Compound & Space group & Functional & Density of states within about 0.4 eV of the Fermi level [states/eV per atom] \\
\hline
Al4 As1 P1 Sb2 & #10 & HSE06 & 0.302 \\